{"formula": "a-InGaZnO (In:Ga:Zn = 5:1:3)", "case": "In atom (bonded to 6 O at 2.10 to 2.31 Å), defect-free, melt-quenched sample 2", "xc": "r²SCAN", "remark": "such values missed their lab check, which had only other elements; a learned potential made the glass", "nuclear quadrupole interaction constant C_Q(¹¹⁵In) [MHz]": -98, "asymmetry parameter η of the electric field gradient tensor": 0.36}
{"formula": "Ru(C₂H₅)Cl₃* on Ru(0001)", "xc": "rev-vdW-DF2", "net Bader charge of the adsorbate [e]": -0.92, "work function change upon adsorption at one adsorbate per 1.02 nm² [eV]": -0.87, "harmonic ν_max of the adsorbate [cm-1]": 3046}
{"formula": "Sn_In + H near the interface of amorphous HfO₂ on amorphous In₂O₃", "case": "depth in a-In₂O₃ = 3.0 Å, relative to interface 1", "xc": "HSE06", "remark": "one site in one model; this method missed its lab check", "isotropic HFCC (17O) of the atom with the largest spin population, charge state +3 [MHz]": -51.8}
{"formula": "surface step SiCl(ads) → Cl(ads) + Si(ads) on NiSi₂(111) with Si termination", "xc": "rev-vdW-DF2", "remark": "not checked against measurements", "reaction energy relative to isolated adsorbed species, without coadsorbate interactions [eV]": -0.56}
{"formula": "reaction Si2H6* → 2 SiH3* on Si-terminated C54-TiSi2(111) precovered with 8.8 Si per nm²", "case": "cell cross-section 1.36 nm^2", "xc": "rev-vdW-DF2", "transition-state Si–Si bond length for the bond being broken [Å]": 2.58, "absolute value of the transition-state imaginary frequency, frozen slab [cm-1]": 195, "transition-state net Bader charge of the adsorbate [e]": 0.16, "ΔE_ZPE‡ for the forward reaction [eV]": -0.04}
{"formula": "SiO₂(101) surface (α-cristobalite) bearing 4.9 OH/nm² as single silanols", "case": "reaction O-H* + HfCp(NMe2)3 → O-Hf(C5H5)(NMe2)2* + HNMe2 (first ligand exchange), periodic surface cell, 1.63 nm²", "xc": "r2SCAN+rVV10", "R(H-N) in the transition-state geometry, new bond [Å]": 1.30, "R(Hf-O) in the transition-state geometry, new bond [Å]": 3.54, "TS bond length of the O–H bond that is cleaved [Å]": 1.20, "TS bond length of the Hf–N bond that is cleaved [Å]": 2.16, "lower bound on the TS imaginary frequency [cm-1]": 549}
{"formula": "reaction Si3H8* + Br* → SiH3SiH2SiH2* + HBr* on Si-terminated ZrSi2(021) (axes c < a < b)", "xc": "r2SCAN+rVV10//rev-vdW-DF2", "remark": "the same calculation in rev-vdW-DF2 missed its lab check; a pose with a barely broken bond is lower", "activation energy Ea (reference: reactants adsorbed separately) [eV]": 1.93}
{"formula": "bare NiAl(110) surface", "case": "Cl atom (bonded to Al of the surface; one of 2 alike) of reacted SnCl4 (split into Cl3Sn (on Al and Ni) and Cl (on Al and Ni)), θ = 1.08 nm⁻²", "xc": "r2SCAN ΔSCF on r2SCAN+rVV10 geometries", "remark": "its lab check passed, but had no case like this; other products may be lower", "Cl 2p3/2 core-level binding energy (CLBE, Fermi-level reference, aligned to one measured peak) [eV]": 198.09}
{"formula": "tetragonal P4mm PbTiO₃(001) ferroelectric capacitor with Pt(001) electrodes under short-circuit boundary conditions", "case": "17 cation planes thick, ending in TiO2, fcc Pt strained to fit the film, abrupt single-domain model, at the interface that the polarization points toward", "xc": "r2SCAN+rVV10", "remark": "not checked against measurements", "distance along the interface normal from the film's last cations to the 1st electrode layer [Å]": 2.05, "vertical buckling in the electrode's terminating layer at the interface [Å]": 0.00, "σ_Bader (electrode half next to the interface) [e/nm²]": -2.00, "average Bader charge of the film's outermost O atoms [e]": -1.18, "furthest extent of the film's oxygen beyond its last cation layer towards the electrode [Å]": -0.40}
{"formula": "shorted metal-ferroelectric-metal structure of Pca2_1 HfO₂(001) with B-terminated TiB₂(0001) as top and bottom electrodes", "case": "8 cation planes thick, AlB2-type TiB2 strained to fit the film, abrupt single-domain model, polarization counted from cubic fluorite, at the interface that the polarization points toward", "xc": "r2SCAN+rVV10", "remark": "not checked against measurements; the film reconstructed here", "interfacial O–B contact density (O in the film, B in the electrode) [per nm²]": 6.4, "shortest contact distance between film O and electrode B atoms [Å]": 1.53, "average contact length d_avg from oxygen in the film to boron in the electrode [Å]": 1.58, "interfacial Hf–B contact density (Hf in the film, B in the electrode) [per nm²]": 35.7, "shortest contact distance between film Hf and electrode B atoms [Å]": 2.46, "average contact length d_avg from hafnium in the film to boron in the electrode [Å]": 2.72}
{"formula": "a-InGaZnO (In:Ga:Zn = 4:1:1)", "case": "O atom (bonded to 2 In and 1 Ga; to 3 In and 1 Ga without the defect; 2.80 Å from the defect) at an O vacancy holding two H (charge 0; as two H on metals; the missing O was bonded to 2 In, 1 Ga and 1 Zn; nearest metals Ga at 2.0 Å, In at 2.4 Å, Zn at 2.4 Å, In at 2.5 Å and In at 3.2 Å)", "xc": "r²SCAN", "remark": "such values missed their lab check; a learned potential made the glass", "nuclear quadrupole coupling constant C_Q of ¹⁷O [MHz]": 4.83, "asymmetry parameter η of the electric field gradient tensor": 0.33}
{"formula": "gas-phase dissociation Ge(hmds)⁺ → Ge⁺ + hmds", "case": "hmds: bis(trimethylsilyl)amido", "xc": "ωB97M-V//ωB97X-D3(BJ)", "remark": "not checked against measurements", "dissociation energy at 0 K [eV]": 5.77}
{"formula": "H⁻ + InH⁺ ion-pair channel of gas-phase InH₂ under electron impact", "xc": "PBE0-D3(BJ)//ωB97X-D3(BJ)", "remark": "not checked against measurements", "thermochemical reaction threshold ΔE(0 K) [eV]": 8.76}
{"formula": "near-interface Si dangling-bond defect in Al₂O₃/Si(001) (three Si neighbors) after substitution of N for the undercoordinated atom", "case": "top interface Al₂O₃/Si(001), no. 1, 0.9 Å on the Si side", "xc": "r²SCAN", "remark": "one site in one model; one charge is only metastable; the same calculation in HSE06 missed its lab check", "thermodynamic charge-state transition energy (0/-1) from the top of the silicon valence band [eV]": 1.38, "thermodynamic charge-state transition energy (0/-2) from the top of the silicon valence band [eV]": 1.17, "thermodynamic charge-state transition energy (-1/-2) from the top of the silicon valence band [eV]": 0.95}
{"formula": "β-Si3N4", "sg": "P63/m", "case": "Ir on Si's site, net spin 0 μB at charge +1 and 1 μB at charge 0", "xc": "HSE06", "remark": "such barriers missed their lab check, and real ones can be far lower", "classical hole-capture energy barrier from the crossing of the configuration-coordinate curves, initial charge 0 [eV]": 0.30, "non-radiative hole-capture barrier by Marcus theory, starting from charge state 0 [eV]": 0.24}
{"formula": "Si-Ge bond-breaking step in wet etching of SiGe (modeled by the Si(GeH₃)₃-GeH₃ cluster) by liquid water", "case": "direct pathway with no adduct intermediate, in pure water, 3 extra water molecules treated explicitly", "xc": "LC-ωPBE-D3(BJ)/SMD//B3LYP-D4", "remark": "this method missed its lab check", "reactant-complex free energy at 25 °C, referenced to the free reactants [kJ/mol]": 18.7, "free energy at 25 °C of the bond-cleaved intermediate with a new group on the centre, relative to the isolated reactants [kJ/mol]": 128.4, "Gibbs free energy of TS2 (2 H transfers) relative to the separated reactants at 25 °C [kJ/mol]": 125.3, "relative Gibbs energy of the post-reaction complex (25 °C, separated reactants as zero) [kJ/mol]": -7.1}
{"formula": "Ru(tmm)(CO)₂ + CH₃OH → RuH(CH₃O)(tmm)(CO)₂ (oxidative addition, gas phase)", "case": "tmm: trimethylenemethane", "xc": "transition-state theory with Eckart tunneling on PW6B95-D3(BJ)//ωB97X-D3(BJ)", "remark": "the same calculation in ωB97M-V missed its lab check on rates; may be far slower at low pressure", "log10 k at 100 °C (high-pressure limit, k in cm³ molecule⁻¹ s⁻¹)": -29.2, "log10 k at 200 °C (high-pressure limit, k in cm³ molecule⁻¹ s⁻¹)": -26.2, "log10 k at 300 °C (high-pressure limit, k in cm³ molecule⁻¹ s⁻¹)": -24.1, "log10 k at 400 °C (high-pressure limit, k in cm³ molecule⁻¹ s⁻¹)": -22.7}
{"formula": "hydroxylated m-ZrO₂(1̄11) with 4.5 × 10¹⁴ bridging OH/cm²", "case": "reaction [C6H6N]* + Hf(NMe2)4 → NMe2* + [C6H6N]Hf(NMe2)3* (Hf(NMe2)4 = tetrakis(dimethylamido)hafnium) at a full inhibitor layer of aniline (bound by aniline + OH* → C6H6N* + H2O; 2.3 per nm²), surface cell area 1.33 nm², p = 10 Pa", "xc": "transition-state theory on ωB97M-V//r2SCAN+rVV10", "remark": "not checked against measurements; from a constrained structure, not a true saddle; the top may be a constrained point on the way into the layer; with estimated vibrations", "common logarithm of the forward reaction rate coefficient (per second, from the adsorbed state) at 250 °C": 1.2}
{"formula": "cubic Cu", "sg": "Fm3̄m", "case": "decohesion at a (111) layer of interstitial fluorine atoms, 4.52 F atoms/nm² (1 per 4 primitive surface cells), charge-neutral supercell, cleaved between atomic layers 2.06 Å apart", "xc": "r²SCAN", "remark": "not checked against measurements", "change in relaxed cleavage energy per fluorine atom (energy of segregation from the crystal to the cleaved surface, negative means embrittlement) [eV]": -3.20, "relative change in relaxed work of separation with respect to the pure crystal [%]": -73.8, "relaxed cleavage energy (sum over both faces) [J m⁻²]": 0.825}
{"formula": "surface-bound NH₂ on the (211) facet of rhodium", "case": "cell cross-section 1.07 nm^2", "xc": "RPBE//rev-vdW-DF2", "remark": "the surface itself rearranges", "mean energy of formation per adsorbate from NH₃(g) and H₂(g) at 15.0 per nm² [eV]": 0.76}
{"formula": "amorphous InGaZnO4 (cooled at 270 K/ps)", "case": "O atom (bonded to 3 In and 1 Ga; 2.88 Å from the defect) at an O vacancy (charge +2; the missing O was bonded to 1 In, 1 Ga and 1 Zn; nearest metals In at 1.9 Å, Zn at 2.0 Å, Ga at 2.5 Å, Ga at 3.1 Å and Ga at 3.3 Å)", "xc": "HSE06 on r2SCAN geometries", "remark": "such values missed their lab check; a learned potential made the glass", "nuclear quadrupole coupling constant C_Q of ¹⁷O [MHz]": 2.51}
{"formula": "zinc-blende GeSi", "sg": "F-43m", "case": "Zn on Ge's site, ordered model, charge -2, no free-carrier scattering, 1e20 defects/cm³", "xc": "r2SCAN + T-matrix and Boltzmann transport", "remark": "this method missed its lab check on dopants that give free carriers; the real, disordered material conducts heat much less well", "average phonon-defect scattering rate at 0.5 THz due to force-constant changes only [ns⁻¹]": 0.0053, "average phonon-defect scattering rate at 1 THz due to force-constant changes only [ns⁻¹]": 0.085, "average phonon-defect scattering rate at 1.5 THz due to force-constant changes only [ns⁻¹]": 0.48, "average phonon-defect scattering rate at 2 THz due to force-constant changes only [ns⁻¹]": 2.5, "average phonon-defect scattering rate at 3 THz due to force-constant changes only [ns⁻¹]": 46, "average phonon-defect scattering rate at 4 THz due to force-constant changes only [ns⁻¹]": 34}
{"formula": "gaseous Zr(NHMe)(OMe)3", "case": "name: trimethoxo(methylamido)zirconium", "xc": "ωB97M-V//ωB97X-D3(BJ)", "remark": "the ion is at best metastable", "weight of Zr-centered 4d orbitals in the relaxed anion's excess-electron orbital [%]": 46, "weight of Zr-centered 5s orbitals in the relaxed anion's excess-electron orbital [%]": 31, "residual weight of the relaxed anion's extra-electron orbital after projecting out the occupied free-atom shells [%]": 13, "root-mean-square orbital radius r_rms of the excess electron (relaxed anion) [Å]": 2.3}
{"formula": "porous low-k organosilicate glass (SiCOH) with two methyl groups per three Si atoms (simulated as Si₂₇C₁₈O₄₅H₅₄)", "case": "reaction Si-CH3 + NH3 → Si-NH2 + CH4 of one molecule with one Si-CH3 bond, single site chosen for a low-energy transition state: bond length 1.84 Å, Si under attack with 3 O and 1 C neighbors, departing C with 3 H and 1 Si neighbors and angles to the bond of 109°, 112° and 112°", "xc": "PBE0-D3(BJ) on r2SCAN+rVV10 geometries", "remark": "not checked against measurements; the glass is a bond-switching model", "ΔE(free molecule + empty glass → pre-reaction complex) [eV]": -0.30}